Calculated properties

SiH2I adsorbed on Si-terminated PtSi(011) (axes b < a < c) precovered with 3.8 CH3 per nm², 1.58 nm² surface supercell by rev-vdW-DF2 => shortest bond from adsorbate Si to surface Si 2.34 Å, maximum Si–H bond distance in the adsorbate 1.50 Å, internal Si-I bond length of the adsorbate 2.50 Å
interstitial O near the interface of Si4O5N2 on Si(001), 2.7 Å into the amorphous Si4O5N2 from interface 1, bonded to 1 N + 1 Si at charge 0, bonded to 2 Si at charge -2 by HISS (remark: one site in one model; shallow levels aren't counted) => preferred charge state for a Fermi level at the Si valence-band edge 0.00 e, stable charge state with the Fermi level at the conduction band minimum of Si -2 e
zincite (ZnO), (Ag_Zn–N_O) defect complex, charge +2, spin 1, about Cs symmetry, nucleus: O with 3 Zn at 1.92 to 1.94 Å and 1 Ag at 2.25 Å, 3.24 Å from the atom with the most spin, mean of 2 alike by r²SCAN on HSE06 geometries => ¹⁷O nuclear quadrupole coupling e²Qq/h 2.10 MHz, spin density integrated over the atom's Voronoi cell 0.041 electrons
HF-induced splitting of In(OH)2(H2O)-PH2 (InP model cluster) at its In–P bond under aqueous conditions, 3 extra explicit H2O, [etchant] = 1 M, incoming ligand coordinates to the metal first by PBE0-D3(BJ)/SMD//B3LYP-D4 (remark: this method missed its lab check; includes the metal's uptake of water; the metal may hold too few waters) => Gibbs free energy of the product complex relative to the separated reactants at 25 °C 17.7 kJ mol⁻¹
interstitial N near the interface of amorphous SiO2 on amorphous InGaZnO4, 1.8 Å into the amorphous InGaZnO4 from interface 2, bonded to 1 Ga + 2 O at charge +3, bonded to 1 In + 1 O + 1 Si + 1 Zn at charge -1 by HISS (remark: one site in one model; includes a wider rearrangement of the stack; its depth differs with its charge; the same calculation in HSE06 missed its lab check) => effective correlation energy U_eff at charge state 0 1.54 eV
antipolar orthorhombic (Pbca) Hf0.5Zr0.5O2 with Sc on 12.5% of the cation sites and Mo on 6.25% of the cation sites, stress-free, one quasi-random Hf13Zr13Sc4Mo2O64 cell by HSE06 on r²SCAN+rVV10 geometries (remark: not checked against measurements) => computed electronic band gap (counting any defect levels) 3.02 eV
alpha-Al2O3, Fe_Al center, q = +1, 2 unpaired e⁻, directional avg., excl. free-carrier scattering by r²SCAN + T-matrix and Boltzmann transport (remark: this method missed its lab check on dopants that give free carriers; the defect's scattering is probably a little low; leaves out scattering by the defect's spin or reorientation; the change in the bonds probably reaches beyond the atoms calculated) => critical defect concentration for a 10% drop in κL at 300 K 9.7e+19 per cm³
a-InZnO (In:Zn = 5:1), In atom (bonded to 7 O; to 6 O without the defect; 3.19 Å from the defect) at an O vacancy with one H 3.7 Å away (charge -1; as H on metal; the missing O was bonded to 3 In; the metals nearest to the vacant site are In at 1.9 Å, In at 2.0 Å, In at 2.4 Å, In at 2.7 Å and Zn at 4.0 Å) by HSE06 on r²SCAN geometries (remark: such values missed their lab check, which had only other elements; a learned potential made the glass; the structure isn't a minimum in HSE06; it may ionize in a larger cell; metals trap two of the electrons, and in HSE06 such forms are almost never as stable as charge +1) => ¹¹⁵In NMR quadrupolar coupling parameter C_Q 222 MHz
TaN (Fm-3m), isolated 1.14 nm thick (111) slab, conduction along [1-21] at 300 K, 9 layers of atoms, each face ending in tantalum by PBEsol on rescaled r²SCAN geometries (remark: not checked against measurements) => ballistic conductance per width G/W at -0.2 eV relative to the Fermi level 12.5 G₀/nm, ballistic conductance per width G/W at -0.1 eV relative to the Fermi level 13.8 G₀/nm, ballistic conductance per width G/W at +0.1 eV relative to the Fermi level 14.1 G₀/nm, ballistic conductance per width G/W at +0.2 eV relative to the Fermi level 14.6 G₀/nm
a bilayer of WSSe (Se-W-S from the bottom) on WSSe (S-W-Se from the bottom) in AbA BcB stacking, under a vertical pressure of 1 GPa, sites lettered from the bottom, anions in capitals by HSE06 on r²SCAN+rVV10 geometries (remark: not checked against measurements) => energy separation of the two uppermost valence bands at the K point 57 meV, ΔV (electrostatic potential averaged over atomic sites, top layer − bottom layer) -43.4 mV
a-InZnO (In:Zn = 1:2), Zn atom (bonded to 3 O and 1 H; to 4 O without the defect; 1.63 Å from the defect) at an O vacancy holding one H (charge -1; as H on metal; the missing O was bonded to 3 Zn; nearest metals Zn at 1.7 Å, Zn at 1.7 Å, Zn at 2.8 Å, Zn at 3.1 Å and In at 3.1 Å) by LAK on r²SCAN geometries (remark: such values missed their lab check; a learned potential made the glass; it may ionize in a larger cell; metals trap two of the electrons, and in HSE06 such forms are almost never as stable as charge +1; includes a lasting rearrangement of the glass) => QCC C_Q for Zn-67 9.8 MHz
amorphous InGaZnO4 with 6.9 OH/nm², reaction O-MoF5* + H2O → O-MoF4(OH)* + HF (co-reactant's ligand exchange; following O-H* + MoF6 → O-MoF5* + HF; the grafted Mo is bonded to one O and one OH of the surface), surface cell area 1.16 nm² by rev-vdW-DF2//r²SCAN+rVV10 (remark: r2SCAN+rVV10 missed its lab check on barriers; a higher saddle may lie on the way; one patch of a glass that a learned potential made; the saddle may be that of another motion) => forward barrier, highest climb from a minimum to a saddle point 0.52 eV, transition state energy with respect to the isolated reactants -0.34 eV, backward barrier, largest climb from a minimum to a saddle 0.40 eV, energetic span δE, max(Ej − Ei) with state j after state i, desorption included 0.94 eV
Ni (Fm-3m), close-packed ledge of type A, with a fourfold microfacet, on (111)-oriented surfaces, vicinal model: unreconstructed (112), single-height steps, terrace width = 5.7 Å by r²SCAN+rVV10 on rescaled PBEsol geometries (remark: such dipoles came out smaller than the few measured ones) => step dipole moment per repeat unit (positive when it reduces the work function) 0.114 D
α-cristobalite SiO2(101) surface with 4.9 single silanol groups/nm², reaction O-GaEt2* + H → O-GaEt(CH2CH2)* + H2 (hydrogen abstraction by a radical; following O-H* + GaEt3 → O-GaEt2* + C2H6; the grafted Ga is bonded to one O and one OH of the surface), 1.63 nm² surface cell by r²SCAN+rVV10 => E_HOMO − E_vac of the slab after the reaction step with any gaseous product removed -4.23 eV, lowest unoccupied eigenvalue of the final-state slab (E_vac = 0, any gas-phase product removed) -1.68 eV, net change over the step in the simulation cell's out-of-plane dipole (positive outwards, initial surface to final surface, any gas-phase product removed) -0.02 e Å
TiSi2 (Cmcm), Ge impurity, element-rich limits at μi = μi(pure element) or where a vacancy formation energy reaches zero, other compounds neglected by RPBE on r²SCAN geometries (remark: the same calculation in r2SCAN missed its lab check) => equilibrium activation energy for diffusion by the Si vacancy mechanism, relative to its most stable site (Ti-rich limit) 0.70 eV, Si-rich equilibrium activation enthalpy of diffusion via V_Si, with its most stable site as the zero of energy 1.39 eV
amorphous In-Ga-Zn oxide (In:Ga:Zn = 1:1:4), Zn atom (bonded to 4 O; 3.88 Å from the defect) at an O vacancy (charge +2; the missing O was bonded to 4 Zn; nearest metals Zn at 1.9 Å, Zn at 2.0 Å, Zn at 2.2 Å, Zn at 2.5 Å and Zn at 3.4 Å) by r²SCAN (remark: such values missed their lab check; a learned potential made the glass; includes a lasting rearrangement of the glass) => QCC C_Q for Zn-67 31.3 MHz, EFG tensor asymmetry 0.40